Computed values

CaB3O3(OH)5·H2O (P-1) by r2SCAN+rVV10 shifted to the HSE06 gap → refractive index at long wavelengths 1.55, electronic permittivity 2.39, refractive index at 589 nm 1.56, birefringence at long wavelengths 0.054, birefringence at 589 nm 0.055, Abbe number 90; vs experiment: refractive index 1.535 (meyerhofferite, single tabulated value)
Ni13Ga9 (C2/m) by r2SCAN meta-GGA → permittivity at 633 nm (ε1) -7.4, permittivity at 633 nm (ε2) 13
FeIr5 (Cm) by r2SCAN meta-GGA → shear modulus 147 GPa, Young's modulus 384 GPa, Poisson ratio 0.31, density 20.2 g/cm³, hydrostatic bulk modulus 329 GPa, universal anisotropy index 0.33
Hf5CN4 (R-3m) by r2SCAN meta-GGA → bulk modulus 273 GPa
Sr3B2S6 (C2/m) by r2SCAN meta-GGA → mean Bader basin volume (Sr) 19.8 Å³, mean Bader basin volume (B) 4.2 Å³, mean Bader basin volume (S) 32.3 Å³
EuSn2P2 (R-3m) by r2SCAN+rVV10 → volume 24.9 Å³/atom
PbHgPuBr6 (P312) by r2SCAN+rVV10 shifted to the HSE06 gap → calculated onset above band gap 0.24 eV, onset of direct absorption at 10 per μm 1.04 eV, direct absorption at 589 nm 4.3 per μm, efficiency of an ideal solar cell 0.5 μm thick by direct absorption 19.7 %
TiV3Al2C2 (P3m1) by r2SCAN meta-GGA → absorption of a small sphere in water (400 to 700 nm) 12 μm²/μm³, absorption of a small sphere in water (700 to 1350 nm) 5.6 μm²/μm³